{"formula": "Al3AsSb2", "sg": "P3m1", "case": "-2% (10-10) biaxial strain", "xc": "revTPSS", "conduction-band effective mass [m₀]": 0.14}